Computed values

r2SCAN meta-GGA predicts that the calcium tungsten sulfide CaWS4 [I41/a] has an E_form of -1.09 eV atom⁻¹.